Computed values

compound  symmetry  case  functional  remark  defect formation energy [eV]
Ti2TaNbC3  R3m  neutral Nb interstitial, 28-atom cell, from the pure elements  PET-MAD-S 1.6 (machine-learned potential)  doubtful  5.34
HfSnS3Te  Cm  neutral Hf vacancy (4-fold site), 24-atom cell, from the pure elements  DFT (r2SCAN)  doubtful: it includes the strain energy of another functional's geometry  5.63
TaWMoP3  Pmm2, No. 25  neutral V_Ta (site 1 of 2), 48-site supercell, all Δμ = 0 relative to the elemental phases  SevenNet-l3i5 (machine-learned potential)  -  2.54
ZrV4W  F-43m, No. 216  neutral vanadium-on-Zr antisite defect, 24-site supercell, all Δμ = 0 relative to the elemental phases  DFT-PBEsol  -  0.17